| crystal | symmetry | method | calculated energy band gap [eV] |
|---|---|---|---|
| ZrTiS4Br4 | C2 | r²SCANh | 2.0 |